Calculated properties

| Crystal | Space group | Case | Theory | Result |
|---|---|---|---|---|
| Te2Se | P6_3mc | - | r2SCAN+D4 | bulk modulus B 26 GPa |
| Heusler-type Mn3Si(110) | - | - | RPBE | RPBE-calculated nitrogen adsorption energy ΔE_N* -1.11 eV |
| Er2TeS2 | Pnma | - | r2SCAN+rVV10 | E_f -2.1 eV atom⁻¹ |
| Ti4Zn2N | Fd-3m | (110) surface | r2SCAN+rVV10 | surface energy σ 2.4 J m-2 |